Calculated properties

formula; symmetry; system; theory; remark; result
monoclinic HfO2; P21/c, monoclinic; defect pair of a W dopant on a Hf site and an Y dopant on a Hf site, charge -1, spin 1, about C1 symmetry, nucleus: O with 2 Hf at 2.04 to 2.10 Å and 1 W at 2.07 Å, 2.07 Å from the atom with the most spin; r2SCAN on HSE06 geometries; in a test radical the isotropic part was over 25% off the all-electron value; "Fermi contact hyperfine coupling a_iso of ¹⁷O -2.15 MHz; anisotropic part b of the ¹⁷O hyperfine interaction (A∥ = a_iso + 2b) -2.67 MHz"
perovskite-type SrZrO3 co-doped on the Zr sublattice with 1 Ga and 1 Ta per 8 formula units; -; most stable configuration found, fully relaxed (zero stress), space group P-1, a ≤ b ≤ c in pseudocubic setting, single domain, clamped, 0 K; r2SCAN+rVV10 with PBEsol's Born charges and ε∞; this method missed its lab check; "min. principal dielectric constant (static) 30.6; middle eigenvalue of ε_static 36.0; static relative permittivity εr (maximum principal value) 51.0"
loss of one H atom from adsorbed CH3CH2CH3 to the W(110) surface, leaving CH3CHCH3* and H*; -; -; RPBE//rev-vdW-DF2; -; Ea,app (from the gas-phase reactant) 1.10 eV
bare hexagonal La2O3(0001); -; ordered monolayer of the sulfonic acid C18H38O3S (R-SO3H → RSO3* + H*, R = octadecyl, H* on a surface anion), 3.74 molecules per nm², 2 per cell; rev-vdW-DF2; "not checked against measurements; includes a rearrangement of the surface"; "SAM formation energy per molecule vs the unfunctionalized surface and gas-phase precursor (negative if exothermic) -4.01 eV; grafting energy per unit area from the vapour onto the ungrafted surface (negative = favourable) -15.0 eV/nm²"